According to rev-vdW-DF2, CCHCHCC/Mo(111) has a closest C(ads)–Mo(surf) contact of 2.10 Å, a longest C–C bond in the adsorbed species of 1.45 Å and a longest carbon-hydrogen bond length in the adsorbate of 1.10 Å. At the r2SCAN+rVV10 level, the In₂S₃/In₂S₃ bilayer with α-In₂Se₃-type layers, octahedral sides outward and stacking sequence AcBbA BcCaB (site letters run upward, anions uppercase, doped between two symmetric gate electrodes, Fermi statistics at 300 K, nuclei fixed, step = V_above − V_below with each vacuum potential extrapolated to mid-height between the outermost atoms) (remark: this method missed its lab check) shows an electrostatic potential step Δφ at a 2D hole density of 3×10¹³ cm⁻² of 1.6 mV, an electrostatic potential step Δφ at a 2D hole density of 1×10¹³ cm⁻² of 4.5 mV, an electrostatic potential step Δφ at a 2D hole density of 0.3×10¹³ cm⁻² of 9.5 mV, a built-in potential step without free carriers of 19.6 mV, a potential step at an electron density of 0.3×10¹³ cm⁻² of 17.5 mV and a potential step at an electron density of 1×10¹³ cm⁻² of 13.1 mV. At the r2SCAN on r2SCAN+rVV10 geometries level, a C atom (bonded to 2 H and 2 C; one of 2 alike) of intact adsorbed BuSH on Ru(0001) surface with a 1/4 ML p(2×2) oxygen adlayer in hcp hollow sites (surface coverage 0.99 nm⁻²) shows a Bader charge on C in the ground state of 0.08 e and a spread of the C 1s initial-state shifts across like atoms (highest minus lowest) of 0.22 eV. According to r2SCAN+rVV10, Al₀.₇₅Sc₀.₂₅N, layered hexagonal, buckling suppressed by constraint, Ga dopant on 8.33% of cation sites (epitaxially strained to the (0001) plane of the wurtzite phase at +2% biaxial strain, single Al₃₂Sc₁₂Ga₄N₄₈ SQS) has an effective coordination number of Al of 3.9, a mean interatomic distance from Al to its bonded neighbors of 1.899 Å, an effective coordination number of Ga of 3.7, a mean interatomic distance from Ga to its bonded neighbors of 1.920 Å, an effective coordination number of Sc of 4.6 and a mean interatomic distance from Sc to its bonded neighbors of 2.068 Å.